First-principles data

Q: What does LDA give for Sn2Ge3Si3 (No. 156) (at 2 GPa)?
A: The average volume per atom is 23 Å3/atom.